Q: What does r²SCAN give for a substitutional Ge impurity at the Au site (Ge_Au) in Nb₃Au₂ (space group #139) (1 in 10)?
A: The D(E) averaged from about 0.4 eV below to about 0.4 eV above E_F is 0.566 states/eV per atom.

Q: What does GGA-PBEsol give for Al₄Ir₂CoNi (space group #12)?
A: The D(E) averaged from about 0.4 eV below to about 0.4 eV above E_F is 0.337 states/eV per atom.

Task: estimate the GGA-PBEsol result for a substitutional Ta impurity at the Ti site (Ta_Ti) (12-fold site) in Ti₅Co₂ (space group #2) (1 in 20).
Answer: D(E) averaged from about 0.4 eV below to about 0.4 eV above E_F 1.106 states/eV per atom

Q: What does GGA-PBEsol give for a neutral Mg-on-Ag antisite defect (Mg_Ag) in BaMg₆Ag₂ (space group #123) (36-atom cell)?
A: The D(E) averaged from about 0.4 eV below to about 0.4 eV above E_F is 0.506 states/eV per atom.

Q: What does SG4 give for a substitutional Cl impurity at the Te site (Cl_Te) (site 1 of 4) in ZrSeTe (space group #8) (1 in 12)?
A: The D(E) averaged from about 0.4 eV below to about 0.4 eV above E_F is 0.307 states/eV per atom.

Task: estimate the GGA-PBEsol result for a substitutional Zr impurity at the La site (Zr_La) in LaTiPO (space group #129) (1 in 8).
Answer: D(E) averaged from about 0.4 eV below to about 0.4 eV above E_F 0.532 states/eV per atom

Q: What does HSE give for a neutral Cu monovacancy (V_Cu) (11-fold site) in Ni₂Cu₇ (space group #189) (27-atom cell)?
A: The D(E) averaged from about 0.4 eV below to about 0.4 eV above E_F is 0.317 states/eV per atom.

Q: What does optB88-vdW give for a substitutional Zr impurity at the Sc site (Zr_Sc) (next to 1 C, 1 N and 4 O) in Sc₄CNO₂ (space group #139) (1 in 16)?
A: The D(E) averaged from about 0.4 eV below to about 0.4 eV above E_F is 0.217 states/eV per atom.

Q: What does r²SCAN give for a substitutional Ag impurity at the Mg site (Ag_Mg) in CaMg₂Co₉ (space group #12) (1 in 6)?
A: The D(E) averaged from about 0.4 eV below to about 0.4 eV above E_F is 0.776 states/eV per atom, the spin polarization near the Fermi level is -64.72 %, the net magnetic moment of the simulation cell (spin only) is 45.15 μB and the max. atomic spin moment m_s is 1.921 μB.

Task: estimate the r²SCAN result for NbMo₆ (space group #148).
Answer: D(E) averaged from about 0.4 eV below to about 0.4 eV above E_F 0.526 states/eV per atom

Q: What does rev-vdW-DF2 give for SnWMoSe6 (space group Cm)?
A: The D(E) averaged from about 0.4 eV below to about 0.4 eV above E_F is 0.350 states/eV per atom.

Task: estimate the optB86b-vdW result for a neutral Co-on-Pd antisite defect (Co_Pd) (next to 10 Co and 2 Pd) in Co₅Pd₃ (space group #139) (32-atom cell).
Answer: D(E) averaged from about 0.4 eV below to about 0.4 eV above E_F 1.159 states/eV per atom, spin polarization near the Fermi level -70.12 %, net magnetic moment of the simulation cell (spin only) 40.06 μB and max. atomic spin moment m_s 1.795 μB

Task: estimate the HISS result for a substitutional Hg impurity at the In site (Hg_In) (12-fold site) in LaFeIn₅ (space group #123) (1 in 20) (remark: not the ground state; doubtful: the cells may be in different spin or electronic states, so their differences needn't come from the stated change).
Answer: D(E) averaged from about 0.4 eV below to about 0.4 eV above E_F 0.382 states/eV per atom, spin polarization near the Fermi level 0.13 %, net magnetic moment of the simulation cell (spin only) 10.74 μB and max. atomic spin moment m_s 2.999 μB

Task: estimate the v2-sregTM result for a substitutional Ag impurity at the Ni site (Ag_Ni) (site 6 of 7) in Co₆Ni₇Cu (space group #156) (14.3% Ag).
Answer: D(E) averaged from about 0.4 eV below to about 0.4 eV above E_F 0.961 states/eV per atom, spin polarization near the Fermi level -66.66 % and max. atomic spin moment m_s 1.827 μB

Task: estimate the GGA-PBEsol result for V₄Co₃Os (space group #229).
Answer: D(E) averaged from about 0.4 eV below to about 0.4 eV above E_F 1.113 states/eV per atom, spin polarization near the Fermi level 30.53 %, isotropic shear modulus μ (Hill approximation) 83.88 GPa, Hill Young's modulus E_H 226.1 GPa, max. atomic spin moment m_s 1.249 μB and magnetocrystalline anisotropy energy (MAE, easy axis positive) 0.000 meV/atom

Q: What does HSEsol give for a substitutional Mn impurity at the Cr site (Mn_Cr) in CrRhPtPd (space group #99) (1 in 8)?
A: The D(E) averaged from about 0.4 eV below to about 0.4 eV above E_F is 0.508 states/eV per atom, the spin polarization near the Fermi level is 1.68 %, the net magnetic moment of the simulation cell (spin only) is 0.466 μB and the max. atomic spin moment m_s is 3.900 μB.

Task: estimate the r²SCAN result for a neutral Si vacancy (next to 5 Mo, 1 Si and 3 Zr) in Zr2Mo3Si4 (space group P21/c) (36-atom cell).
Answer: D(E) averaged from about 0.4 eV below to about 0.4 eV above E_F 0.542 states/eV per atom

Task: estimate the HSE result for Zr4Ni7PdSb4 (space group Cmc21) (far pair).
Answer: D(E) averaged from about 0.4 eV below to about 0.4 eV above E_F 0.433 states/eV per atom

Q: What does SG4 give for tetragonal Pt₃Al (space group #127)?
A: The D(E) averaged from about 0.4 eV below to about 0.4 eV above E_F is 0.537 states/eV per atom.

Q: What does PBEsol+SOC give for TiMnTe8 (space group P422)?
A: The D(E) averaged from about 0.4 eV below to about 0.4 eV above E_F is 0.514 states/eV per atom, the max. atomic spin moment m_s is 2.650 μB, the magnitude of the largest atomic orbital magnetic moment is 0.054 μB and the energy of mixing ΔE_mix (reference states: TiTe₄ and MnTe₄, both in space group P4/mcc) is 9.911 meV/atom.

Task: estimate the HSE result for a substitutional Mn impurity at the Nb site (Mn_Nb) in L12 NbRu₃ (space group #221) (1 in 8) (remark: doubtful: the cells may be in different spin or electronic states, so their differences needn't come from the stated change).
Answer: D(E) averaged from about 0.4 eV below to about 0.4 eV above E_F 0.771 states/eV per atom

Task: estimate the GGA-PBEsol result for a substitutional Cu impurity at the Ni site (Cu_Ni) in Y₃NiAl₃ (space group #2) (1 in 4).
Answer: D(E) averaged from about 0.4 eV below to about 0.4 eV above E_F 0.861 states/eV per atom

Q: What does DFT-LDA give for a substitutional Pb impurity at the Al site (Pb_Al) in H-phase Ti₂AlC (25% Pb)?
A: The D(E) averaged from about 0.4 eV below to about 0.4 eV above E_F is 0.385 states/eV per atom.

Q: What does HSE give for Ti₂IrPtCu₂Al₂ (space group #115)?
A: The D(E) averaged from about 0.4 eV below to about 0.4 eV above E_F is 0.432 states/eV per atom.

Task: estimate the BEEF-vdW result for Mg₃Tl₄Al₂ (space group #12).
Answer: D(E) averaged from about 0.4 eV below to about 0.4 eV above E_F 0.404 states/eV per atom

Q: What does DFT-LDA give for a substitutional Cu impurity at the Pd site (Cu_Pd) (8-fold site) in Ti₃Pd₄ (space group #148) (1 in 16)?
A: The D(E) averaged from about 0.4 eV below to about 0.4 eV above E_F is 1.103 states/eV per atom.

Task: estimate the DFT-LDA result for Li substituting for Ga in CaZn3Ga (space group I4mm) (1 in 5).
Answer: D(E) averaged from about 0.4 eV below to about 0.4 eV above E_F 0.430 states/eV per atom

Q: What does r²SCAN give for Y2Pt4InGe3 (space group C222)?
A: The D(E) averaged from about 0.4 eV below to about 0.4 eV above E_F is 0.506 states/eV per atom.

Q: What does v2-sregTM give for a neutral W monovacancy (V_W) (6-fold site) in Ta₂W₂S₇Te (space group #1) (24-atom cell) (remark: doubtful: the cell, or its vacuum, may be too small for this result)?
A: The D(E) averaged from about 0.4 eV below to about 0.4 eV above E_F is 0.346 states/eV per atom.

Q: What does r²SCAN give for Y₈Bi₂TeS₅ (space group #71)?
A: The D(E) averaged from about 0.4 eV below to about 0.4 eV above E_F is 0.396 states/eV per atom and the energy of mixing ΔE_mix (reference states: Y₄BiTe₃ and Y₄BiS₃, both in space group Cmmm) is 72.75 meV/atom.

Q: What does r²SCAN give for Zr₄GaSi (space group #97)?
A: The D(E) averaged from about 0.4 eV below to about 0.4 eV above E_F is 0.777 states/eV per atom.

Task: estimate the DFT-LDA result for a substitutional vanadium impurity at the Ti site in Ti₄As₃ (space group #220) (1 in 16).
Answer: D(E) averaged from about 0.4 eV below to about 0.4 eV above E_F 0.839 states/eV per atom